Calculations on InGaAl10Sb2As10 (Fmm2) with MACE-MPA-0 (machine-learned potential) yield a GH of 30.22 GPa, an aggregate Young's modulus Y (VRH) of 79.46 GPa, a Γ-point frequency of the computational cell's topmost phonon branch of 342.4 cm^-1, an E_mix (ref. InAl5SbAs5 and GaAl5SbAs5, both Pmm2) of 2.090 meV/atom, a ν (Hill average) of 0.315 and a Vickers hardness HV from an empirical formula of 4.563 GPa.
With PET-OMat-S (machine-learned potential), we obtain for intermetallic BaSr3Cu2 (C2/m) a GH of 9.67 GPa, an aggregate Young's modulus Y (VRH) of 23.90 GPa, a ν (Hill average) of 0.235, an aggregate compressional wave velocity VP of 2.739 km/s, a S-wave velocity of the polycrystalline material of 1.611 km/s and a Debye temperature from elastic wave velocities of 156.5 K.
Calculations on zinc-blende AlP (F-43m) with PBEsol+D3(BJ) yield a GH of 45.58 GPa, an aggregate Young's modulus Y (VRH) of 117.3 GPa, a stiffness matrix element C11 of 131.7 GPa, a stiffness matrix element C12 of 71.24 GPa, a stiffness matrix element C44 of 60.04 GPa and a ν (Hill average) of 0.286.
With SevenNet-l3i5 (machine-learned potential), we obtain for intermetallic FeCo6Ni2 (Immm) a GH of 82.95 GPa, an aggregate Young's modulus Y (VRH) of 207.1 GPa, a ν (Hill average) of 0.248, an aggregate compressional wave velocity VP of 5.266 km/s, a S-wave velocity of the polycrystalline material of 3.048 km/s and a Debye temperature from elastic wave velocities of 454.4 K.
Calculations on intermetallic ZrTaIr2 (P4/mmm) with PET-OMAD-S (machine-learned potential) yield a GH of 74.84 GPa, an aggregate Young's modulus Y (VRH) of 201.8 GPa, a stiffness matrix element C11 of 337.2 GPa, a stiffness matrix element C12 of 129.8 GPa, a stiffness matrix element C13 of 178.1 GPa and a stiffness matrix element C33 of 357.3 GPa.
With EAM (force field), we obtain for intermetallic Ta2Ti2Mo5 (Fmm2) a GH of 88.85 GPa, an aggregate Young's modulus Y (VRH) of 232.9 GPa, a Γ-point frequency of the computational cell's topmost phonon branch of 269.6 cm^-1, an E_mix (ref. Ti4Mo5 and Ta4Mo5, both Fmmm) of 33.19 meV/atom, a ν (Hill average) of 0.310 and an aggregate compressional wave velocity VP of 5.543 km/s.
Calculations on intermetallic IrRh2Zn (I4/mmm) with PET-OMAD-S (machine-learned potential) yield a GH of 133.5 GPa, an aggregate Young's modulus Y (VRH) of 339.0 GPa, a stiffness matrix element C11 of 363.5 GPa, a stiffness matrix element C12 of 182.5 GPa, a stiffness matrix element C13 of 180.6 GPa and a stiffness matrix element C33 of 394.9 GPa.
With HSE06+D3, we obtain for Al2SeSCl2 (Pm) a GH of 11.13 GPa, an aggregate Young's modulus Y (VRH) of 28.35 GPa, an E_mix (ref. AlSCl and AlSeCl, both P3m1) of 2.552 meV/atom and a ν (Hill average) of 0.274.
Calculations on Ta5Nb2N7 (P-6m2) with PET-OMAD-S (machine-learned potential) yield a GH of 195.5 GPa, an aggregate Young's modulus Y (VRH) of 484.3 GPa, a stiffness matrix element C11 of 548.7 GPa, a stiffness matrix element C12 of 178.1 GPa, a stiffness matrix element C13 of 159.8 GPa and a stiffness matrix element C33 of 694.5 GPa.
With hybrid DFT (HSE06), we obtain for cesium zinc tin telluride (Cs2ZnSnTe4) (I-42m) a GH of 8.23 GPa, an aggregate Young's modulus Y (VRH) of 20.86 GPa, a stiffness matrix element C11 of 24.79 GPa, a stiffness matrix element C12 of 8.80 GPa, a stiffness matrix element C13 of 5.19 GPa and a stiffness matrix element C33 of 50.51 GPa.
With PET-MAD-S 1.6 (machine-learned potential), we obtain for intermetallic BaIr2Sn2 (P4/nmm) a GH of 32.73 GPa, an aggregate Young's modulus Y (VRH) of 87.90 GPa, a stiffness matrix element C11 of 141.1 GPa, a stiffness matrix element C12 of 62.64 GPa, a stiffness matrix element C13 of 77.92 GPa and a stiffness matrix element C33 of 120.4 GPa.
Calculations on manganese aluminum silicide (MnAlSi) (I4mm) with rVV10 yield a GH of 136.9 GPa, an aggregate Young's modulus Y (VRH) of 323.6 GPa, a stiffness matrix element C11 of 306.7 GPa, a stiffness matrix element C12 of 102.7 GPa and a stiffness matrix element C13 of 106.6 GPa.
Calculations on Cs2GeBr6 (Fm-3m) with PET-OMAD-S+D3(BJ) (machine-learned potential) yield a GH of 10.17 GPa, an aggregate Young's modulus Y (VRH) of 25.56 GPa, a stiffness matrix element C11 of 26.33 GPa, a stiffness matrix element C12 of 13.11 GPa, a stiffness matrix element C44 of 13.57 GPa and a ν (Hill average) of 0.257.
Calculations on Zn4STe3 (I-42m) with PET-MAD-S 1.6 (machine-learned potential) yield a GH of 25.97 GPa, an aggregate Young's modulus Y (VRH) of 66.79 GPa, a stiffness matrix element C11 of 74.63 GPa, a stiffness matrix element C12 of 40.23 GPa, a stiffness matrix element C13 of 41.08 GPa and a stiffness matrix element C33 of 73.74 GPa.
Calculations on strontium tungsten oxide (SrWO4) (P2/c) with DFT (PBEsol) yield a GH of 38.45 GPa, an aggregate Young's modulus Y (VRH) of 100.6 GPa, a ν (Hill average) of 0.309, an aggregate compressional wave velocity VP of 4.535 km/s, a S-wave velocity of the polycrystalline material of 2.386 km/s and a Debye temperature from elastic wave velocities of 331.6 K.
With PET-MAD-S 1.6 (machine-learned potential), we obtain for intermetallic La2IrRh2Hg (C2/m) a GH of 39.19 GPa, an aggregate Young's modulus Y (VRH) of 106.1 GPa, a Γ-point frequency of the computational cell's topmost phonon branch of 226.5 cm^-1, an E_mix (ref. La2Rh3Hg and La2Ir3Hg, both R-3m) of -1.222 meV/atom, a ν (Hill average) of 0.354 and an aggregate compressional wave velocity VP of 3.792 km/s.